Simulation summary

Q: What does DFT-PBEsol give for ordered WIn0.5Ga0.5O4 (Imm2)?
A: The lowest optical phonon at the zone centre (negative if imaginary) is 85.22 cm⁻¹.